Computed values

With r²SCAN, we obtain for NaTi2Cl6 (space group #162) a maximum local spin moment of 1.248 Bohr magnetons.
Calculations on Mn2Rh5Cu (space group #139) (at a pressure of 8 GPa) with PBEsol (remark: not the ground state) yield a theoretical band gap Eg of 0.00 eV.
Calculations on CdMoF6 (space group R-3) (-1.6% biaxial strain in the (0001) plane) with r2SCAN+rVV10 yield a net magnetic moment μ of 0.25 Bohr magnetons per atom.
Calculations on CaRhN (space group P42/mmc) with HSE06 (remark: doubtful: it includes the strain energy of another functional's geometry) yield a formation energy from the elements of -0.67 eV atom⁻¹.
Calculations on tetragonal SiS2 (space group I-42d) (at 1.5 GPa) with PBEsol yield a harmonic average of the effective mass of holes over crystal directions of 0.943 m_0.
With PBEsol, we obtain for Y2Co2CAl2 (space group C2/m) (on the lattice of Y2Co2CSn2) an avg. NN distance rNN of 2.192 Å and an average distance from the Al site to its 3 nearest neighbors of 2.408 Å.
With HSE06, we obtain for SnO2 (space group #12) a theoretical band gap Eg of 3.17 eV. In experiments on SnO2 (phase not stated), the band gap is 3.5 eV (before swift heavy ion irradiation).
With PBEsol, we obtain for CrCo3Sb4 (space group #164) (120° magnetic spiral) an avg. NN distance rNN of 2.557 Å.
With r²SCAN, we obtain for Zr6Ge2N (space group #162) (+1% equibiaxial strain in (11-20)) an out-of-plane strain normal to (11-20) of -0.985 %.
Calculations on Ni3Pb4 (space group #12) with MACE-MPA-0 (machine-learned potential) yield a lowest zone-center optical phonon frequency (negative if imaginary) of 58.10 1/cm.
Calculations on Zn3SeTe2 (space group C2/c) with vdW-DF2 yield a DOS near EF (about ±0.4 eV) of 0.322 states/eV per atom.
Calculations on AlBiS (space group #36) with SOGGA yield an atomic volume of 26.4 Å³/atom.
Calculations on ZrCuAl (space group Imma) (-3% uniaxial strain along [010]) with EAM (force field) yield an E_strain of 4.289 meV/atom and a uniaxial stress σ (positive in tension) of -2.837 GPa.
Calculations on MnPt2Co (space group I4/mmm) with PBEsol (remark: not the ground state; without LO-TO splitting) yield a highest Γ-point phonon frequency of 252 1/cm.
Calculations on TaMoCo (space group #107) with PBEsol yield a lowest zone-center optical phonon frequency (negative if imaginary) of 137.3 1/cm.
With BEEF-vdW, we obtain for Li2CdSiS2Se2 (space group #6) an atomic volume of 22.7 Å³/atom.
With r²SCAN, we obtain for NbVBr6 (space group #225) (at a pressure of 2 GPa) an atomic volume of 33.0 Å³/atom.
Calculations on Ca2PbCl6 (space group #162) (-0.75% equibiaxial strain in (0001)) with rev-vdW-DF2 yield an atomic volume of 28.7 Å³/atom.
With PBEsol+DMFT, we obtain for RuSe4 (space group #12) (+1.5% equibiaxial strain in (001)) a maximum PM-phase persistent d-shell moment of 0.000 Bohr magnetons, a max. instantaneous d moment of 1.377 Bohr magnetons and a QP mass enhancement of 1.063.
With r²SCAN, we obtain for Al4BPAs4 (space group #44) a harmonic average of the effective mass of holes over crystal directions of 0.282 m_0.
With MACE-MPA-0 (machine-learned potential), we obtain for Mn3B (space group #62) an atomic volume of 9.6 Å³/atom.
Calculations on PbAg2GeO4 (space group #23) with LDA yield an electron band mass of 0.73 m_0.
Calculations on Al4N3P (space group #160) with WC yield a theoretical band gap Eg of 0.00 eV.
With HSE06+BSE, we obtain for SrMgF4 (space group #63) a binding energy Eb of the lowest-energy direct exciton of 1.878 eV, an energy of the lowest optically active exciton of 6.755 eV and a refractive index at 589 nm including excitonic effects of 1.446.